amorphous InGaZnO4 of low density (5.24 g/cm³), In atom (bonded to 5 O at 2.06 to 2.36 Å), defect-free, quenched sample 3 by r2SCAN with semicore states (remark: such values missed their lab check, which had only other elements; a learned potential made the glass) → ¹¹⁵In quadrupole coupling C_Q (eQV_zz/h) 230 MHz